Relaxed structures from a DFT study of these cases:
- the etch step (*Si)2(*SiF)GeF + F(g) → (*Si)(*SiF)GeF2 + *Si• (F• breaking the Ge-Si back bond, from the Ge side; Ge in place of the reacting Si atom) on Si(100)-(2×1), with one F on each dimer atom
- the etch step F(g) → F (on its neighbour Si), with the surface's Si-Si parted (the first reaction of F• near the Ge-Si back bond of (*Si)2(*SiF)GeF; Ge in place of the reacting Si atom) on Si(100)-(2×1), with one F on each dimer atom

They can include metastable forms and reference structures, such as a clean host or a free molecule. Learned potentials proposed many of the starting structures, and made any amorphous part.

A slab (F9GeH16Si55, net moment 1 μB), relaxed in r2SCAN+rVV10 with the first 32 atoms held:
81
Lattice="10.8715 0 0 0 10.8715 0 0 0 25" pbc="T T F"
H 0.806 0.806 6.004
H 6.24 0.804 6
H 1.912 1.912 6.004
H 7.35 1.914 6
H 3.523 3.523 6.004
H 8.957 3.522 6
H 4.63 4.63 6.004
H 10.068 4.632 6
H 0.804 6.24 6
H 6.241 6.241 6.004
H 1.914 7.35 6
H 7.348 7.348 6.004
H 3.522 8.957 6
H 8.959 8.959 6.004
H 4.632 10.068 6
H 10.066 10.066 6.004
Si 0 0 6.927
Si 5.436 0 6.927
Si 2.718 2.718 6.927
Si 8.154 2.718 6.927
Si 0 5.436 6.927
Si 5.436 5.436 6.927
Si 2.718 8.154 6.927
Si 8.154 8.154 6.927
Si 4.077 1.359 8.286
Si 9.513 1.359 8.286
Si 1.359 4.077 8.286
Si 6.795 4.077 8.286
Si 4.077 6.795 8.286
Si 9.513 6.795 8.286
Si 1.359 9.513 8.286
Si 6.795 9.513 8.286
Si 8.133 0.022 9.638
Si 5.449 2.697 9.65
Si 10.852 2.738 9.639
Si 8.184 5.412 9.641
Si 2.697 5.456 9.64
Si 0.024 8.122 9.646
Si 5.415 8.172 9.637
Si 2.74 10.857 9.646
Si 1.345 1.366 10.943
Si 4.07 4.096 10.948
Si 6.802 6.795 10.914
Si 9.512 9.51 10.915
Si 6.795 1.36 11.07
Si 9.524 4.069 11.073
Si 1.366 6.779 11.08
Si 4.075 9.511 11.063
Si 2.75 2.684 12.249
Si 8.141 8.167 12.238
Si 5.458 5.446 12.255
Si 10.869 10.852 12.252
Si 5.436 10.865 12.447
Si 8.162 2.714 12.456
Si 0.014 5.412 12.473
Si 2.722 8.152 12.455
Si 9.569 1.283 13.707
Si 4.024 1.4 13.734
Si 6.761 4.137 13.724
Si 4.166 6.763 13.705
Si 9.442 6.862 13.69
Si 6.85 9.459 13.724
Si 1.3 9.552 13.723
Si 1.01 4.356 14.387
Si 2.218 0.483 14.922
Si 4.986 3.176 14.924
Si 7.665 5.949 14.931
Si 5.95 7.659 14.935
Si 10.36 8.641 14.923
Si 8.657 10.364 14.92
Si 0.464 2.135 15.004
Ge 3.278 4.928 14.963
F 0.201 5.174 15.544
F 2.622 0.089 16.418
F 5.385 2.773 16.417
F 8.06 5.563 16.429
F 5.556 8.064 16.429
F 10.74 8.253 16.425
F 8.261 10.765 16.417
F 0.018 2.231 16.542
F 3.175 5.433 16.637

A slab (F9GeH16Si55, net moment 1 μB), relaxed in r2SCAN+rVV10 with the first 32 atoms held:
81
Lattice="10.8715 0 0 0 10.8715 0 0 0 25" pbc="T T F"
H 0.806 0.806 6.004
H 6.24 0.804 6
H 1.912 1.912 6.004
H 7.35 1.914 6
H 3.523 3.523 6.004
H 8.957 3.522 6
H 4.63 4.63 6.004
H 10.068 4.632 6
H 0.804 6.24 6
H 6.241 6.241 6.004
H 1.914 7.35 6
H 7.348 7.348 6.004
H 3.522 8.957 6
H 8.959 8.959 6.004
H 4.632 10.068 6
H 10.066 10.066 6.004
Si 0 0 6.927
Si 5.436 0 6.927
Si 2.718 2.718 6.927
Si 8.154 2.718 6.927
Si 0 5.436 6.927
Si 5.436 5.436 6.927
Si 2.718 8.154 6.927
Si 8.154 8.154 6.927
Si 4.077 1.359 8.286
Si 9.513 1.359 8.286
Si 1.359 4.077 8.286
Si 6.795 4.077 8.286
Si 4.077 6.795 8.286
Si 9.513 6.795 8.286
Si 1.359 9.513 8.286
Si 6.795 9.513 8.286
Si 8.138 0.023 9.649
Si 5.453 2.7 9.642
Si 10.851 2.731 9.648
Si 8.175 5.416 9.636
Si 2.694 5.465 9.645
Si 0.021 8.132 9.639
Si 5.408 8.175 9.644
Si 2.74 10.851 9.636
Si 1.376 1.347 10.943
Si 4.075 4.083 10.926
Si 6.794 6.793 10.918
Si 9.521 9.497 10.943
Si 6.791 1.36 11.07
Si 9.513 4.078 11.064
Si 1.352 6.807 11.077
Si 4.064 9.52 11.071
Si 10.845 0.026 12.25
Si 5.446 5.433 12.247
Si 2.714 2.734 12.258
Si 8.135 8.152 12.254
Si 5.424 0.004 12.457
Si 8.153 2.722 12.452
Si 10.858 5.447 12.456
Si 2.69 8.187 12.468
Si 9.562 1.302 13.731
Si 4.01 1.423 13.716
Si 1.38 4.018 13.716
Si 6.746 4.137 13.728
Si 4.159 6.77 13.687
Si 9.44 6.859 13.716
Si 6.837 9.462 13.721
Si 1.643 9.23 14.364
Si 0.482 2.224 14.928
Si 4.97 3.185 14.936
Ge 3.24 4.935 14.918
Si 7.645 5.948 14.933
Si 5.933 7.662 14.934
Si 8.638 10.376 14.918
Si 2.229 0.568 15.002
Si 10.304 8.637 14.998
F 2.471 8.416 15.518
F 0.071 2.62 16.422
F 5.376 2.777 16.425
F 8.044 5.55 16.429
F 5.545 8.051 16.433
F 8.239 10.782 16.413
F 2.673 0.451 16.539
F 2.804 5.359 16.55
F 10.415 8.199 16.537

A slab (F9GeH16Si55, net moment 1 μB), relaxed in r2SCAN+rVV10 with the first 32 atoms held:
81
Lattice="10.8715 0 0 0 10.8715 0 0 0 25" pbc="T T F"
H 0.806 0.806 6.004
H 6.24 0.804 6
H 1.912 1.912 6.004
H 7.35 1.914 6
H 3.523 3.523 6.004
H 8.958 3.522 6
H 4.63 4.63 6.004
H 10.068 4.632 6
H 0.804 6.24 6
H 6.241 6.241 6.004
H 7.348 7.348 6.004
H 1.914 7.35 6
H 3.522 8.958 6
H 8.959 8.959 6.004
H 4.632 10.068 6
H 10.066 10.066 6.004
Si 0 0 6.927
Si 5.436 0 6.927
Si 2.718 2.718 6.927
Si 8.154 2.718 6.927
Si 0 5.436 6.927
Si 5.436 5.436 6.927
Si 2.718 8.154 6.927
Si 8.154 8.154 6.927
Si 4.077 1.359 8.286
Si 9.513 1.359 8.286
Si 1.359 4.077 8.286
Si 6.795 4.077 8.286
Si 4.077 6.795 8.286
Si 9.513 6.795 8.286
Si 1.359 9.513 8.286
Si 6.795 9.513 8.286
Si 8.131 0.02 9.645
Si 5.45 2.699 9.643
Si 10.861 2.735 9.645
Si 8.181 5.414 9.642
Si 2.696 5.456 9.645
Si 0.017 8.133 9.641
Si 5.418 8.169 9.643
Si 2.735 10.86 9.639
Si 1.363 1.36 10.944
Si 4.062 4.067 10.934
Si 6.795 6.785 10.928
Si 9.507 9.505 10.929
Si 6.786 1.361 11.069
Si 9.532 4.081 11.069
Si 1.36 6.802 11.07
Si 4.076 9.518 11.054
Si 2.714 2.722 12.289
Si 5.421 5.424 12.253
Si 8.144 8.149 12.26
Si 10.869 10.861 12.252
Si 8.163 2.72 12.442
Si 0.005 5.457 12.478
Si 2.706 8.178 12.454
Si 5.425 10.863 12.461
Si 9.553 1.287 13.701
Si 4.016 1.396 13.75
Si 6.772 4.156 13.704
Si 4.177 6.802 13.656
Si 9.454 6.867 13.741
Si 6.838 9.447 13.728
Si 1.303 9.587 13.744
Si 1.379 4.006 13.75
Si 7.651 5.954 14.945
Si 10.365 8.674 14.941
Si 8.641 10.373 14.925
Si 2.192 0.521 14.978
Si 0.444 2.201 14.954
Si 5.126 3.086 14.964
Si 5.924 7.65 14.956
Ge 3.131 4.431 15.372
F 3.136 5.882 16.333
F 5.689 2.562 16.363
F 10.761 2.579 16.401
F 8.036 5.535 16.439
F 5.538 8.065 16.446
F 10.738 8.285 16.446
F 8.249 10.778 16.421
F 2.582 0.09 16.463
F 2.549 3.287 16.597

A slab (F9GeH16Si55, net moment 1 μB), relaxed in r2SCAN+rVV10 with the first 32 atoms held:
81
Lattice="10.8715 0 0 0 10.8715 0 0 0 25" pbc="T T F"
H 0.806 0.806 6.004
H 6.24 0.804 6
H 1.912 1.912 6.004
H 7.35 1.914 6
H 3.523 3.523 6.004
H 8.957 3.522 6
H 4.63 4.63 6.004
H 10.068 4.632 6
H 0.804 6.24 6
H 6.241 6.241 6.004
H 1.914 7.35 6
H 7.348 7.348 6.004
H 3.522 8.957 6
H 8.959 8.959 6.004
H 4.632 10.068 6
H 10.066 10.066 6.004
Si 0 0 6.927
Si 5.436 0 6.927
Si 2.718 2.718 6.927
Si 8.154 2.718 6.927
Si 0 5.436 6.927
Si 5.436 5.436 6.927
Si 2.718 8.154 6.927
Si 8.154 8.154 6.927
Si 4.077 1.359 8.286
Si 9.513 1.359 8.286
Si 1.359 4.077 8.286
Si 6.795 4.077 8.286
Si 4.077 6.795 8.286
Si 9.513 6.795 8.286
Si 1.359 9.513 8.286
Si 6.795 9.513 8.286
Si 2.727 0 9.627
Si 8.134 0.021 9.641
Si 5.448 2.705 9.645
Si 10.856 2.739 9.648
Si 2.7 5.451 9.645
Si 0.024 8.127 9.64
Si 5.426 8.159 9.636
Si 8.169 5.416 9.659
Si 1.357 1.36 10.947
Si 4.058 4.066 10.949
Si 9.51 9.5 10.917
Si 6.767 6.772 10.965
Si 4.094 9.541 11.005
Si 6.802 1.378 11.06
Si 9.534 4.085 11.084
Si 1.374 6.797 11.07
Si 8.166 8.131 12.249
Si 10.85 10.865 12.249
Si 2.726 2.7 12.297
Si 5.37 5.422 12.316
Si 2.724 8.231 12.388
Si 5.453 10.855 12.418
Si 8.148 2.741 12.461
Si 0.034 5.441 12.493
Si 4.042 1.346 13.715
Si 9.517 1.272 13.706
Si 9.468 6.846 13.737
Si 4.182 6.937 13.684
Si 6.885 9.47 13.689
Si 1.295 9.571 13.708
Si 1.381 3.943 13.77
Si 6.736 4.155 13.754
F 3.181 6.288 14.797
Si 2.206 0.488 14.926
Si 0.442 2.139 14.901
Si 5.997 7.721 14.941
Si 10.376 8.656 14.925
Si 8.656 10.356 14.924
Si 5.135 2.975 15.013
Si 7.66 5.962 14.954
Ge 2.974 3.902 15.595
F 5.812 2.342 16.318
F 2.584 0.082 16.428
F 0.034 2.543 16.4
F 5.578 8.123 16.431
F 10.77 8.279 16.429
F 8.251 10.737 16.424
F 8.039 5.568 16.457
F 2.805 4.903 16.999
